Computed values

r²SCAN run on beta′-MgAg (remark: without LO-TO splitting) finished: highest Γ-point phonon frequency = 205 cm⁻¹
PET-OMAD-S (machine-learned potential) run on TiSiN (I-4m2, No. 119) finished: lowest q = 0 optical phonon frequency ν_opt (minus sign if imaginary) = -336.8 cm⁻¹